compound	system	functional	remark	log10 of the relative uptake rate on W(110) versus Si3N4 at 150 °C
bare W(110) versus amorphous Si3N4 with 4.3 NH2 and 4.3 NH per nm²	initial uptake of tetrakis(dimethylamido)hafnium after the inhibitor HCOOH (100 Pa; a full layer wherever it stays), precursor at 10 Pa	transition-state theory on rev-vdW-DF2//r²SCAN+rVV10 (no better than guessing on published processes)	this method missed its lab check on sticking probabilities; first steps on ideal surfaces, not a film's selectivity; one patch of a glass that a learned potential made; the slab has a lower form; this approach missed its lab check on selectivity; uptake on Si3N4 is rough; uptake on W(110) may be too high	-6.3